Crystal	measured	Functional	Arithmetic mean of the Voigt and Reuss shear moduli [GPa]	E_Hill [GPa]	Poisson's ratio (Hill)	Polycrystalline longitudinal elastic wave velocity vl [km/s]	Transverse sound velocity vt of the polycrystalline aggregate [km/s]
marcasite FeS2	FeS2 (pyrite, Pa-3): shear modulus 125.7 GPa (298 K, isotropic average), Young's modulus 286.8 GPa (298 K, average value), Poisson's ratio 0.137, longitudinal speed of sound 7.9 km/s, transverse speed of sound 5.18 km/s	DFT (r2SCAN)	136.3	316.2	0.160	8.268	5.259